Calculated properties

r²SCAN+rVV10 gives tetrakis(dimethylamido)molybdenum adsorbed on a full inhibitor layer of bis(dimethylamino)dimethylsilane (bound by SiMe2(NMe2)2 → SiC4H12N* + C2H6N*; 1.1 per nm²), less one molecule per cell, on bare TiN(100) (1.78 nm² cell) a shortest distance from the molecule's N to the surface's Ti of 2.14 angstrom, an elevation of the precursor's Mo above the highest non-hydrogen atom of the undisturbed layer of -0.7 angstrom and an adsorbate net charge from Bader analysis of -0.72 e. r²SCAN + spin-orbit coupling + Boltzmann transport with a constant relaxation time predicts that TiP-type HfP (P63/mmc) (r2SCAN structure) (remark: the same calculation in r2SCAN missed its lab check on Hall coefficients for a constant mean free path) has an ordinary RH (B ∥ a, B → 0, 295 K) of -18.0 ×10⁻¹⁰ m³/C, an ordinary weak-field Hall coefficient at 295 K with the field along the c axis (negative for electron-like carriers) of -4.71 ×10⁻¹⁰ m³/C and an ordinary Hall effect (OHE) coefficient averaged over orientations at 295 K (weak field, negative for electrons) of -13.6 ×10⁻¹⁰ m³/C.